formula	space group	system	method	remark	result
VIrGe	F-43m, #216	(100) facet, outermost layer Ir, subsurface VGe, from the bulk band edges	r2SCAN	-	CBM depth below vacuum 4.40 eV
beta-chromic arsenate	-	(010) facet, outermost layer half a layer of Cr, subsurface O	r2SCAN+U	-	outward relaxation of surface Cr atoms relative to the slab center -0.31 Å
Sr2CuO2Br	R-3m, #166	V_Sr center	r2SCAN with HSE06 band edges	-	charge-state transition level (0/1-) referenced to the VBM 1.43 eV; charge-state transition level (0/1-) under the CBM 2.75 eV; charge-state transition level (1-/2-) referenced to the VBM 1.97 eV; charge-state transition level (1-/2-) under the CBM 2.22 eV
Sc3MgO	Pm-3m	(110) surface, ending in 2 Sc over ScMgO and, on the other side, ending in ScMgO over 2 Sc	r2SCAN	-	average surface energy of the two slab faces 1.55 J/m²; average tensile surface stress (τ_11 + τ_22)/2 1.0 N/m
ZnAlSbTe	R3m, #160	V_Sb center	r2SCAN+rVV10 with HSE06 band edges	further charges may be stable	charge-state transition level (3+/1+) referenced to the VBM 0.01 eV; charge-state transition level (3+/1+) under the CBM 2.04 eV; charge-state transition level (1+/0) referenced to the VBM 0.67 eV; charge-state transition level (1+/0) under the CBM 1.38 eV; charge-state transition level (0/1-) referenced to the VBM 0.77 eV; charge-state transition level (0/1-) under the CBM 1.28 eV
Nb2VC2	C2/m, #12	(001) facet, outermost layer V, subsurface NbC	r2SCAN	-	WF 3.21 eV
Sc3SnC	Pm-3m	dilute Al solute	r2SCAN	it replaces Sn	solution enthalpy at the solid solubility limit -0.24 eV; volume change -1.7 Å³ per solute atom; E_bind of the solute with its most strongly bound neighboring vacancy -0.20 eV
RbTbSe2	R-3m, #166	(10-14) facet, outermost layer Se, subsurface RbTb	r2SCAN+rVV10	-	outward relaxation of surface Se atoms relative to the slab center 0.00 Å